First-principles data

Within rSCAN, Ti5S4Se6 in Cm (Cm order with 50% unlike pairs) (remark: doubtful: it includes the strain energy of another functional's geometry) is found to have an E_rel (reference: C2/m ordering, 53% unlike pairs) of 0.412 meV atom⁻¹.